Compound & Space group & Case & Method & Remark & Result \\
\hline
Fe$_{15}$Pd & Pm$\bar{3}$m, #221 & neutral interstitial H atom ($\mathrm{H_{i}}$), supercell of 32 atoms, under iron-rich conditions & DFT-PBEsol & - & defect formation energy 0.04 eV \\
ScNi$_{2}$B & P3$_{2}$12, #153 & Pt substitutional on Ni ($\mathrm{Pt_{Ni}}$), substituted fraction x = 1/18 & DFT-HSE06 & doubtful: it includes the strain energy of another functional's geometry & ΔE$_{sub}$ -1.07 eV \\
SrAsH & P21/m & (110) surface, 12.6 Å film & BEEF-vdW & doubtful: it includes the strain energy of another functional's geometry & surface energy σ 0.36 J m⁻² \\
InGeTe2 & R-3m & (11-20) surface, 4.3 Å film & DFT-PBEsol & - & WF 4.34 eV \\
UCu2Ge2 & I4/mmm & (100) surface, 4.0 Å film & DFT-PBEsol & - & WF 4.34 eV \\
Mg$_{3}$Sc$_{4}$Al & P4/mmm, #123 & (110) surface plane, t$_{film}$ = 9.9 Å & vdW-DF2 & - & WF 4.02 eV \\
Sr$_{2}$Cu$_{3}$InSn$_{4}$ & C222, #21 & - & r²SCAN+SOC & - & mean density of states in a window of roughly ±0.4 eV centred on E$_{F}$ 0.294 states/eV per atom \\
BaZn$_{5}$ & Cmcm, #63 & - & DFT-HSE06 & - & mean density of states in a window of roughly ±0.4 eV centred on E$_{F}$ 0.354 states/eV per atom \\
RhIn$_{2}$ & Fm$\bar{3}$m, #225 & (110) surface plane, t$_{film}$ = 11.1 Å & DFT-HSE06 & - & calculated band gap 0.00 eV \\
Sr$_{2}$PtNi$_{3}$Ge$_{4}$ & C222, #21 & Cu substitutional on Ni ($\mathrm{Cu_{Ni}}$) (4-fold site), substituted fraction x = 1/9 & DFT-HSE06 & - & mean density of states in a window of roughly ±0.4 eV centred on E$_{F}$ 0.389 states/eV per atom \\
BeHfSi & P6$_{3}$/mmc, #194 & (11$\bar{2}$0) surface plane, t$_{film}$ = 9.2 Å & GAM & - & surface energy σ 2.98 J m⁻² \\
Si$_{4}$Sn$_{3}$Ge & P$\bar{4}$3m, #215 & C substitutional on Ge ($\mathrm{C_{Ge}}$), substituted fraction x = 1/4 & DFT-r2SCAN & - & length of lattice vector a 5.820 angstrom; average distance from the dopant site to its 4 nearest neighbors 2.018 angstrom; ΔV/V (per-atom volumes) -3.930 % \\
Ca$_{2}$Cu$_{2}$Sn & C2/c, #15 & - & DFT-HSE06 & doubtful: it includes the strain energy of another functional's geometry & E$_{form}$ -0.39 eV/atom \\
Mg4TiSiO8 & C2/m & - & DD-PBE0 & - & calculated maximum bandgap in the neighbourhood of the Fermi energy 5.729 eV; calculated HOMO-LUMO energy gap ΔE$_{HL}$ 5.729 eV \\
YSc$_{3}$Zn$_{8}$ & P3m1, #156 & neutral vacant Zn site ($\mathrm{Va_{Zn}}$) (site 2 of 4), supercell size: 36 atoms, reference: pure elements & DFT-HSE06 & doubtful: it includes the strain energy of another functional's geometry & defect formation energy 1.86 eV \\
Sb$_{4}$STe$_{5}$ & C2/m, #12 & two-dimensional (2D) nanosheet, 1-layer & rSCAN & - & IP 4.96 eV \\
BaMgBiF & P4/nmm & (100) surface, 7.0 Å film & r²SCAN+D3(BJ)-ATM & - & surface energy σ 0.75 J m⁻² \\
In$_{4}$Ga$_{2}$AlP$_{7}$ & R3m, #160 & - & DFT-HSE06 & - & calculated maximum bandgap in the neighbourhood of the Fermi energy 1.576 eV; calculated HOMO-LUMO energy gap ΔE$_{HL}$ 1.576 eV \\
InAlAsSb & P3m1, #156 & neutral As-on-Sb antisite ($\mathrm{As_{Sb}}$) (next to 4 In), supercell size: 32 atoms, reference: pure elements & optB88-vdW & doubtful: it includes the strain energy of another functional's geometry & defect formation energy -0.54 eV \\
HfZrSSe$_{3}$ & - & neutral vacant Se site ($\mathrm{Va_{Se}}$) (site 1 of 3) in a sheet, 48-atom supercell & DFT-r2SCAN & - & WF 4.91 eV \\
AuPO$_{4}$ & C2/c, #15 & Sn substitutional on Au ($\mathrm{Sn_{Au}}$), substituted fraction x = 1/6 & DFT (LDA) & - & calculated HOMO-LUMO energy gap ΔE$_{HL}$ 0.405 eV \\
Ba$_{2}$Au$_{3}$Cu & Fmmm, #69 & neutral vacant Au site ($\mathrm{Va_{Au}}$) (site 1 of 2), 36-atom supercell & DFT-r2SCAN & - & average displacement of first-nearest-neighbor atoms away from the defect site 0.029 angstrom; maximum host-atom displacement Δr$_{max}$ 0.119 angstrom \\
Zr2FePtAs2 & I-42d & - & DFT-HSE06 & - & E$_{form}$ -0.81 eV/atom \\
SrYAgSTe$_{2}$ & Cmcm, #63 & (010) surface plane, t$_{film}$ = 7.1 Å & DFT-HSE06 & - & surface energy σ 0.47 J m⁻² \\